Calculated properties

- tetragonal TiHfIn (space group P4/nmm, no. 129): r²SCAN calculated band-gap energy 0.00 eV